DFT results

Mn(SO4)(OH)·2H2O (P21/c); r²SCAN+U+rVV10; average volume per atom 9.0 Å³ per atom
C9H10N2O5 (P-1); r²SCAN+rVV10; average volume per atom 8.8 Å³ per atom
InRh5Ca2As2 (P4/mbm); DFT-r2SCAN; average volume per atom 17.2 Å³ per atom
TaCu2Zn (P4/mmm); DFT-r2SCAN; average volume per atom 13.6 Å³ per atom
Ni7Y3B2 (R-3m); DFT-r2SCAN; average volume per atom 13.1 Å³ per atom
La2MgSi2 (P4/mbm); DFT-r2SCAN; average volume per atom 25.5 Å³ per atom
BiMg3Sb (P-1); r²SCAN+rVV10; average volume per atom 30.2 Å³ per atom
Np2LiKBr8 (P-1); r²SCAN+U; average volume per atom 35.7 Å³ per atom
Au5Ag5Pt2 (C2/m); DFT-r2SCAN; average volume per atom 17.0 Å³ per atom
Al3NiTa2 (R-3m); DFT-r2SCAN; average volume per atom 14.6 Å³ per atom
MgCaGe2S6 (C2/c); DFT-r2SCAN; average volume per atom 22.7 Å³ per atom
IrY2Se (R-3m); DFT-r2SCAN; average volume per atom 24.1 Å³ per atom
CuCs4Sb2Cl12 layered double perovskite; r²SCAN+U+rVV10; average volume per atom 29.7 Å³ per atom
barium bismuth titanate (BaBi4Ti4O15) (I4/mmm); DFT-r2SCAN; average volume per atom 12.6 Å³ per atom
Ir2La3B2N3 (I4/mmm); DFT-r2SCAN; average volume per atom 15.1 Å³ per atom
CmPtP (P-6m2); DFT-r2SCAN; average volume per atom 19.8 Å³ per atom
Cd3MgRbSb3 (Pmm2); r²SCAN+rVV10; average volume per atom 30.8 Å³ per atom
Nb2S (P4/nmm); r²SCAN+rVV10; average volume per atom 17.2 Å³ per atom
AgTl2Br3Cl (Amm2); r²SCAN+rVV10; average volume per atom 32.7 Å³ per atom
BiAu6Mg (P4/mmm); DFT-r2SCAN; average volume per atom 19.0 Å³ per atom
Au2PtY8 (C2/m); DFT-r2SCAN; average volume per atom 27.1 Å³ per atom
AuPt2Mo (P4/mmm); DFT-r2SCAN; average volume per atom 15.8 Å³ per atom
ReBr5 (P-1); r²SCAN+rVV10; average volume per atom 28.4 Å³ per atom
AlCoSm3S7 (P63); DFT-r2SCAN; average volume per atom 21.3 Å³ per atom